{"formula": "Si5C3", "sg": "P-43m", "xc": "LDA", "remark": "doubtful", "shear modulus (Hill average) [GPa]": 116.8, "Young's modulus (Hill average) [GPa]": 285.2, "Poisson's ratio (Hill average)": 0.221, "Vickers hardness (empirical estimate) [GPa]": 17.63, "longitudinal speed of sound in a polycrystal [km/s]": 10.49, "transverse speed of sound in a polycrystal [km/s]": 6.276}
{"formula": "In2Ga3PAs4", "sg": "R3m", "xc": "PBEsol", "shear modulus (Hill average) [GPa]": 35.36, "Young's modulus (Hill average) [GPa]": 89.72, "elastic constant C11 [GPa]": 116.5, "elastic constant C12 [GPa]": 40.97, "elastic constant C13 [GPa]": 34.12, "elastic constant C33 [GPa]": 129.9}
{"formula": "L12 Cu3Pt", "xc": "MACE-MPA-0 (machine-learned potential)", "shear modulus (Hill average) [GPa]": 57.35, "Young's modulus (Hill average) [GPa]": 153.0, "energy of mixing from Cu and Pt in the Fm-3m structure [meV/atom]": -138.8, "Poisson's ratio (Hill average)": 0.334, "longitudinal speed of sound in a polycrystal [km/s]": 4.320, "transverse speed of sound in a polycrystal [km/s]": 2.156}
{"formula": "IrCo2Pt3", "sg": "P-3m1", "xc": "MACE-MPA-0 (machine-learned potential)", "shear modulus (Hill average) [GPa]": 113.3, "Young's modulus (Hill average) [GPa]": 297.4, "elastic constant C11 [GPa]": 455.6, "elastic constant C12 [GPa]": 208.4, "elastic constant C13 [GPa]": 161.9, "elastic constant C33 [GPa]": 407.9}
{"formula": "GaAlNP", "sg": "R3m", "xc": "PBE", "shear modulus (Hill average) [GPa]": 45.52, "Young's modulus (Hill average) [GPa]": 118.7, "elastic constant C11 [GPa]": 152.1, "elastic constant C12 [GPa]": 72.00, "elastic constant C13 [GPa]": 59.97, "elastic constant C33 [GPa]": 228.8}
{"formula": "ordered W0.5Mo0.5Sb", "sg": "P-6m2", "xc": "PET-OMat-S (machine-learned potential)", "shear modulus (Hill average) [GPa]": 73.57, "Young's modulus (Hill average) [GPa]": 188.8, "elastic constant C11 [GPa]": 187.2, "elastic constant C12 [GPa]": 91.35, "elastic constant C13 [GPa]": 128.2, "elastic constant C33 [GPa]": 298.2}
{"formula": "rock-salt SrTe", "sg": "Fm-3m", "xc": "WC", "shear modulus (Hill average) [GPa]": 21.82, "Young's modulus (Hill average) [GPa]": 54.51, "elastic constant C11 [GPa]": 87.55, "elastic constant C12 [GPa]": 10.54, "elastic constant C44 [GPa]": 14.63, "Poisson's ratio (Hill average)": 0.249}
{"formula": "MnCoNi2", "sg": "Pmmm", "xc": "PET-OMat-S (machine-learned potential)", "shear modulus (Hill average) [GPa]": 70.59, "Young's modulus (Hill average) [GPa]": 184.1}